According to LAK on r2SCAN geometries, an O atom (bonded to 1 Ga and 2 Zn; 3.23 Å from the defect) at interstitial H (charge -1; as H on metal; nearest metals Zn at 1.7 Å, Ga at 1.8 Å, Zn at 3.1 Å, Zn at 3.2 Å and Ga at 3.2 Å) in gallium zinc oxide (amorphous, 1 Ga per 1 Zn) (remark: such values missed their lab check; a learned potential made the glass; usually not the lowest form at this charge) has a C_Q(¹⁷O) of 4.95 MHz.

At the ωB97M-V//ωB97X-D3(BJ) level, the gas-phase dissociation As(NEtMe)2(OH)⁻ → As(NEtMe)2 + OH⁻ (remark: not checked against measurements; the ion is at best metastable) shows a dissociation energy D_0 of 1.30 eV.

According to r2SCAN meta-GGA, a regular Si-O bond near the interface of SiO2 on Si0.75Ge0.25(001) strained to Si (0.8 Å into the amorphous SiO2 from interface 1, total charge 0, reaction: Si-O + H2O → Si-OH + H-O) (remark: one path at one site in one model; the bonds that change differ from those named; not checked against measurements) has an energy barrier from the initial state to the transition state of 2.08 eV, a reverse activation energy of 0.52 eV and an energy difference between final and initial states, E_f − Ei of 1.57 eV.

According to HSE06 hybrid DFT, the vacancy-C pair (VAs–CAs) in zinc-blende GaAs (net spin 0 μB at charge +2 and 1 μB at charge +1) (remark: one charge is never the lowest (negative U)) has an E(2+/1+) - E_VBM of 0.47 eV and an E_CBM - E(2+/1+) of 0.88 eV.

According to DD-r2SCAN, a vacancy of Zn in ZnTe (F-43m) (in its lowest form at each charge) (remark: the spin is unsure; not checked against measurements) has an E(0/1-) - E_VBM of 0.24 eV, a pressure coefficient of ε(0/-1) − EV of -100 meV/GPa and a pressure coefficient of EC − ε(0/-1) of 205 meV/GPa.

According to HSE06 hybrid DFT, the vacancy-O pair (VN–ON) in β-Si3N4 (on the N site with 3 Si neighbours at a mean 1.73 Å and the N site with 3 Si neighbours at a mean 1.74 Å, net spin 0 μB at charge +2 and 1 μB at charge +1, in a metastable form at charge +2) (remark: one charge is never the lowest (negative U); the pair isn't bound at some charges; such values missed their lab check) has a free-to-bound emission linewidth at 0 K (electron capture in charge state +2) of 0.56 eV.

At the RPBE//rev-vdW-DF2 level, the reaction CH3Br* → CH3* + Br* on Al-terminated D023-ZrAl3(110) (remark: not checked against measurements) shows an energy change of the surface reaction, each species adsorbed on its own of -1.92 eV.

At the r2SCAN meta-GGA level, AlAs (F-43m) (in biaxial tension in (100), equal strains in the plane, free along its normal) shows a true stress averaged over the two in-plane directions at ε_biax = 24% of 14.5 GPa.

According to DLPNO-CCSD(T)/CBS//B3LYP-D4 plus ωB97M-V/SMD solvation, the aqueous oxidation of the Si-C bond of Si(OH)2F-CH3 (a cluster model of a low-k organosilicate) by HO2⁻ (3 further explicit waters, etchant at 1 mol/L, multistep oxidation) (remark: this method missed its lab check; the change with temperature is unreliable) has a log10(k_Eyring/s⁻¹) per bond at 80 °C with 1 mol/L etchant of -2.7.

According to PBE0-D3(BJ)//ωB97X-D3(BJ), the reactant complex of the gas-phase protolysis Mo((CH3)3CN)2Cl2 + N2H4 → Mo((CH3)3CN)2(NH2NH)Cl + HCl (singlet) (remark: not checked against measurements) has a H − H(separated reactants) at 298 K of -75.1 kJ/mol.

According to ωB97M-V//ωB97X-D3(BJ), gaseous Ru(tmm)Cl2(CO)2 (tmm: trimethylenemethane) (remark: a species has a lower, rearranged form) has a ground-state spin multiplicity of 1.

At the binary-encounter-Bethe (BEB) theory on Hartree-Fock orbitals with an ωB97M-V threshold level, gaseous GaMe2(nPr) (name: dimethyl(propyl)gallium) (remark: this method missed its lab check) shows a peak electron-impact total ionization cross section (TICS) of 17.3 Å².

According to DD-PBE0 on HSE06 geometries, Ir replacing In (IrIn) in c-In2O3 (charge +3, spin 3/2, on the In site with 6 O at a mean 2.18 Å, about S6 symmetry, nucleus: In with 6 O at 2.16 to 2.24 Å, 5.08 Å from the atom with the most spin, mean of 6 alike) has a quadrupolar coupling constant CQ of ¹¹⁵In of 158 MHz and a spin-up minus spin-down electron count in the atom's Voronoi cell of 0.000 electrons.

At the HSE06 on r2SCAN geometries level, an O atom (bonded to 1 In and 2 Ga at 1.87 to 2.09 Å) in indium gallium oxide (amorphous, 1 In per 5 Ga) (defect-free, quenched sample 5) (remark: such values missed their lab check; a learned potential made the glass) shows a C_Q(¹⁷O) of 4.86 MHz.

According to HISS, an O vacancy with 2 N in place of 2 O beside it near the interface of Al2O3 on As-terminated In0.5Ga0.5As(001) (1.0 Å into the amorphous Al2O3 from interface 1, the upper As-terminated (001) face of In0.5Ga0.5As against Al2O3) (remark: one site in one model; a metastable level in HSE06; includes a wider rearrangement of the stack; the same calculation in HSE06 missed its lab check) has a Fermi level position above the In0.5Ga0.5As VBM where the stable charge state changes between -1 and -2 of 0.23 eV.

According to DFT (PBEsol), a single Si adatom on the diamond(111)–H surface at full termination, one H per top C site (remark: the same calculation in r2SCAN+rVV10 missed its lab check on barriers) has a ΔE_hop, easy direction of 0.066 eV.

At the RPBE level, an isolated Mg adatom on the bare ZrN(100) surface (remark: the same calculation in r2SCAN+rVV10 missed its lab check on barriers; the program warned about an electronic state) shows a ΔE_hop, easy direction of 0.335 eV.

At the r2SCAN meta-GGA level, a substitutional Bi impurity (BiAg) in Ag (Fm-3m) (remark: not checked against measurements) shows a Bi defect formation energy (reference: elemental bulk Bi) of 0.54 eV.

At the r2SCAN meta-GGA level, the F-Mg pair (F_i–Mg_Ga) in hexagonal GaN (charge 0, Cs symmetry, local vibrational mode: the 2nd highest of 6, mostly of atoms other than the defect's F and Mg) (remark: may lie within the host's longitudinal optical band) shows a harmonic frequency of 766 1/cm.

According to one-shot HSE06 on r2SCAN+rVV10 orbitals and geometries, a freestanding (001)-oriented Hf0.5Zr0.5O2 thin film 6 cation layers thick, cut from the ferroelectric orthorhombic Pca2_1 phase (polar axis c, Hf and Zr in alternate planes, 1×2 cell, with 2 × (OH⁻ added on the positive face and H⁺ added on the negative face), doped with 2 In for Hf and 1 O vacancy per 53 Å² cell, dopants in the outermost cation layer at the polarization's negative face) (remark: the same calculation in r2SCAN+rVV10 missed its lab check; includes a lasting rearrangement of the host; includes a rearrangement of a face with the dopants in the middle) has an In segregation energy relative to the film center, negative when favorable of -0.370 eV per In.

According to PBEsol (partly with r2SCAN force constants) + T-matrix and Boltzmann transport, As replacing Ga (AsGa) in ZnInGaO4 (R3m) (ordered model, charge +2, no free-carrier scattering, 1e20 defects/cm³, 300 K, relaxation-time approximation) (remark: the same calculation in r2SCAN missed its lab check on dopants that give free carriers; the defect's scattering is probably a little low; the real, disordered material conducts heat much less well) has a phonon mean free path ℓ at which the normalised accumulated κ is 50% of 200 nm.

At the r2SCAN+rVV10//rev-vdW-DF2 level, the surface reaction HCOOH(ads) → COOH(ads) + H(ads) on Cp-covered Ir(211) (1.6 Cp nm⁻²) (1.82 nm² cell) (remark: not checked against measurements) shows an energy change of the surface reaction, each species adsorbed on its own of -1.27 eV.

At the r2SCAN+rVV10 level, a surface Co atom (bonded to 9 Co, and to C and Ga of the adsorbate; 0.2 Å above the adsorbate-free surface's top heavy atom) beside intact adsorbed GaMe3 on bare Co(0001) (coverage 1.19 per nm²) (remark: at best metastable, as a reacted form is lower) shows a length of the shortest cobalt–cobalt bond of 2.48 angstrom, a Co-Co bond length (max) of 2.53 angstrom, a bond length between surface Co and adsorbate C of 2.34 angstrom and a bond length between surface Co and adsorbate Ga of 2.57 angstrom.

At the r2SCAN+rVV10//rev-vdW-DF2 level, the reaction Cu(iPr-amd)* → Cu(CH3CH(CH2)NC(CH3)NCH(CH3)CH3)* + H* on Al-terminated θ-CuAl2(001) precovered with 1.1 iPr-amd per nm² (1.83 nm² cell, iPr-amd: N,N'-diisopropylacetamidinate) (remark: the same calculation in rev-vdW-DF2 missed its lab check on clean surfaces' barriers) shows an Ea from the adsorbed reactant of 1.64 eV, a TS energy vs. gas-phase reactant of -3.14 eV and an ETS(covered) − ETS(clean), both relative to the gas phase of 0.07 eV.

At the rev-vdW-DF2 level, Al(acac)Cl adsorbed on Al/Ru-terminated RuAl(110) (acac: acetylacetonate) shows a Bader charge on the adsorbate (net) of -0.59 e, an adsorbate-induced work function change, one adsorbate per 1.01 nm² of -0.18 eV and a largest harmonic frequency of the adsorbed species of 3052 1/cm.

At the PBE0-D3(BJ)//ωB97X-D3(BJ) level, the gas-phase dissociative electron attachment e⁻ + InH(NMe3) → In(NMe3)⁻ (as loosely held pieces) + H (remark: not checked against measurements) shows a thermochemical threshold at 0 K of 2.36 eV.

According to RPBE ΔSCF on r2SCAN+rVV10 geometries, a surface N atom (bonded to 2 H and 3 Ti; donating an H bond to Cl, donating an H bond to N; 0.2 Å above the adsorbate-free surface's top heavy atom) beside intact adsorbed AlMe2Cl on NH-terminated TiN(111) (1 ML of NH on the sites of the next N layer) (coverage 1.08 per nm²) (remark: its lab check passed, but had no case like this; an idealized termination; a bond of the surface opens) has a N 1s core-level binding energy (CLBE, Fermi-level reference, aligned to one measured peak) of 397.93 eV and a N 1s chemical shift referenced to the substrate's own N 1s line of 0.71 eV.

According to RPBE on r2SCAN+rVV10 geometries, a shorted capacitor of wurtzite Al0.67Sc0.33N (0001) between Al(111) electrodes (8 cation planes thick, ordered alloy with zigzag chains of the rarer cation, fcc Al strained to fit the film, abrupt single-domain model, polarized from bottom to top, with one N moved from the film's outermost layer into the electrode at the top interface, one per 55 Å², neutral cell) (remark: not checked against measurements; an electrode reconstructed) has an energy to remove that N from the film and insert it into the electrode of 2.54 eV.

At the r2SCAN meta-GGA level, Hg-doped GaAs (F-43m, 6.25% of Ga sites substituted, 1.4×10²¹ cm⁻³) (periodic array of neutral dopants, at the undoped r2SCAN lattice, no spin-orbit coupling) (remark: the same calculation in HSE06 missed its lab check) shows a calculated Δ(EC − EV) of the pristine host with the same density p of jellium-compensated holes of 0.012 eV, a blue shift of the absorption edge of the undoped host at the same hole concentration in jellium of 0.650 eV, a m*_opt (undoped host + jellium, same hole concentration) of 0.439 mₑ and an unscreened intraband plasma energy ħω_p of the undoped host cell charged with an equal number of holes in jellium of 2.08 eV.

At the r2SCAN meta-GGA level, an O atom (bonded to 1 Ga and 3 Zn at 1.88 to 2.20 Å) in gallium zinc oxide (amorphous, 1 Ga per 2 Zn) (defect-free, quenched sample 3) (remark: such values missed their lab check; a learned potential made the glass) shows a C_Q(¹⁷O) of 2.85 MHz and a quadrupolar asymmetry of 0.64.

According to rev-vdW-DF2 on r2SCAN+rVV10 geometries, the reaction Mg-O + HF → Mg-F + H-O of one molecule with one Mg-O bond in amorphous-phase MgAl2O4 (at one 1.96 Å bond picked for a low transition state, with the attacked Mg bonded to 5 O, and the leaving O to 2 Al and 1 Mg at angles of 109° and 133° to the bond) (remark: the same calculation in r2SCAN+rVV10 missed its lab check on reaction energies; a learned potential made the glass; other bonds change too; the search is unsure in glasses with a metal; the attacked bond doesn't fully break) has an energy of reaction from the separated gas molecule and glass, negative when energetically favored of -0.60 eV.

According to r2SCAN meta-GGA, a Ga atom (bonded to 4 O at 1.81 to 1.95 Å) in a-In–Ga–Zn–O with cation ratio In:Ga:Zn = 1:2:1 (defect-free, quenched sample 5) (remark: such values missed their lab check; a learned potential made the glass) has a quadrupole interaction constant C_Q of the ⁷¹Ga nucleus of 23.2 MHz and a quadrupolar asymmetry of 0.63.